Q: What does r2SCAN-D4/SMD//B3LYP-D4 give for the oxidation of the Si-Si bond in the silicon cluster model Si(SiH3)F2-SiH3 by HOCl in aqueous solution (3 extra explicit H2O, [etchant] = 1 M, multistep oxidation pathway) (remark: this method missed its lab check)?
A: The Gibbs energy change ΔG for forming the prereaction complex from the separated reactants at 25 °C is 24.2 kJ mol⁻¹, the G(adduct intermediate) − G(separated reactants) at 25 °C is 22.3 kJ mol⁻¹, the Gibbs energy of the second transition state relative to the separated reactants (Si-O forms, Si-Si breaks and O-Cl breaks, 25 °C) is 20.3 kJ/mol and the ΔG(separated reactants → product complex) at 25 °C is -462.5 kJ mol⁻¹.

Task: estimate the r2SCAN + SOC result for Pd4S (P-421c) (at the r2SCAN equilibrium geometry).
Answer: a-axis ρ₀λ figure of merit in the constant-mean-free-path approximation 18.7 ×10⁻¹⁶ Ω m², c-axis ρ₀λ figure of merit in the constant-mean-free-path approximation 35.5 ×10⁻¹⁶ Ω m² and ratio λ/⟨σ⟩ of mean free path to direction-averaged conductivity (constant λ) 22.2 ×10⁻¹⁶ Ω m²

Task: estimate the optB88-vdW//rev-vdW-DF2 result for CHNH* dissociation into CH* and NH* on Mo(321) (remark: not checked against measurements).
Answer: reaction energy E_rxn, non-interacting separate adsorbates -0.99 eV

Q: What does HSE06 on r2SCAN geometries give for a Zn atom (neighbours O at 1.96, 1.99, 2.08 and 2.17 Å; H at 1.68 Å; nearest metal In at 2.96 Å; 1.68 Å from the defect) at interstitial H (charge 0; as H on metal; nearest metals Zn at 1.7 Å, Zn at 2.0 Å, Zn at 2.5 Å, In at 2.6 Å and Zn at 3.0 Å) in a-InGaZnO (In:Ga:Zn = 5:1:6) (remark: a learned potential made the glass; the structure isn't a minimum in HSE06; this form is never the stable one in HSE06)?
A: The s-channel spin population in the atom's projector augmented-wave sphere is -0.010 electrons, the on-site p spin magnetisation within the PAW radius is 0.000 electrons and the atomic d spin population ρ_d within the PAW radius is 0.071 electrons.

Task: estimate the transition-state theory on r2SCAN+rVV10 result for the reaction O-H* + ZrCl4 → O-ZrCl3* + HCl on amorphous HfO2 film surface with an areal OH density of 6.7/nm² (cell footprint 1.19 nm², gas pressure set to 10 Pa) (remark: this method missed its lab check on sticking probabilities; includes a surface proton's move; one patch of a glass that a learned potential made; with estimated vibrations).
Answer: log10(r_net / s⁻¹) per site at 150 °C, competing reactions neglected 1.6, log10(r_net / s⁻¹) per site at 250 °C, competing reactions neglected 3.6, log10(r_net / s⁻¹) per site at 350 °C, competing reactions neglected 4.1 and log10(r_net / s⁻¹) per site at 450 °C, competing reactions neglected 4.1

Task: estimate the HSE06 hybrid DFT result for a regular Ge-Ge bond near the interface of GeO2 on Ge(001) (1.1 Å into the Ge from interface 1, total charge 0, reaction: among the atoms of Ge-Ge + NH3, a step that breaks Ge-Ge, Ge-Ge, Ge-N and N-H and forms Ge-H, Ge-N and Ge-H) (remark: one path at one site in one model; a more direct path may be much lower; not checked against measurements).
Answer: E_a,fwd 3.23 eV and reverse barrier 0.51 eV

Q: What does r2SCAN+rVV10 give for a Pbcn Hf0.5Zr0.5O2 (111) slab in vacuum (2 cation layers) (clean slab, Hf and Zr on alternating planes, indexed to a 4.9 × 5.7 × 5.2 Å bulk cell) (remark: not checked against measurements; the film left that phase as it relaxed, and what it became depends on the search)?
A: The CN_eff (cation layer 1 from the surface, two-face average) is 5.4.

Task: estimate the r2SCAN meta-GGA result for an O atom (bonded to 1 In, 1 Ga and 2 Zn at 1.86 to 2.42 Å) in amorphous In-Ga-Zn oxide (In:Ga:Zn = 3:1:2) (defect-free, quenched sample 5) (remark: such values missed their lab check; a learned potential made the glass).
Answer: ¹⁷O NMR quadrupolar coupling parameter C_Q 3.74 MHz and electric-field-gradient (EFG) asymmetry η 0.26

Task: estimate the r2SCAN meta-GGA result for B segregant at the Ta-terminated Ir(111)/WC-type TaN(0001) coincidence interface (energetically preferred site, 1.02 nm² of interface per solute atom, 16:13 surface cells matched at 13.9°, mismatch strain of 2.7% and 2.7% taken up by TaN) (remark: an idealized interface, with no sites tried inside the TaN).
Answer: shortest B-Ir distance from the solute 2.04 Å, shortest B-Ta distance from the solute 2.26 Å, B solute charge from Bader analysis -0.44 e and atomic volume of the B solute (Voronoi) 10.6 Å^3

Q: What does r2SCAN + T-matrix and Boltzmann transport give for C on the Sb site in zinc-blende GaSb (q = -1, defect density 1×10²⁰ cm⁻³, without phonon-carrier scattering) (remark: this method missed its lab check on dopants that give free carriers)?
A: The average phonon-defect scattering rate at 0.5 THz due to the mass difference only is 0.043 ns⁻¹, the average phonon-defect scattering rate at 1 THz due to the mass difference only is 0.73 ns⁻¹, the average phonon-defect scattering rate at 1.5 THz due to the mass difference only is 6.4 ns⁻¹, the average phonon-defect scattering rate at 2 THz due to the mass difference only is 30 ns⁻¹ and the average phonon-defect scattering rate at 3 THz due to the mass difference only is 22 ns⁻¹.

Q: What does HSE06-D3(BJ)//r2SCAN+rVV10 give for bis(cyclopentadienyl)dimethylhafnium adsorbed on a full inhibitor layer of butylphosphonic acid (bound by BuPO3H2 + OH* → PC4H10O3* + H2O; 3.4 per nm²), less one molecule per cell, on amorphous SiO2 film surface with an areal OH density of 4.1/nm² (1.45 nm² periodic slab model) (remark: not checked against measurements; one patch of a glass that a learned potential made; the slab has a lower form)?
A: The molecular E_ads, negative for exothermic adsorption is -0.91 eV.

Q: What does r2SCAN meta-GGA give for polar orthorhombic HfO2 containing Zr on 50% of the cation sites in a planar arrangement, adjacent cation planes normal to the a axis being filled in turn (at zero stress, Hf16Zr16O64 supercell without domain walls, tensor axes: 1 long axis, 3 along P (P = 0 in fluorite)) (remark: not checked against measurements)?
A: The e33 is -1.39 C/m², the e31 is -1.87 C/m², the e32 is -1.68 C/m², the e15 is -0.30 C/m² and the e24 is 0.68 C/m².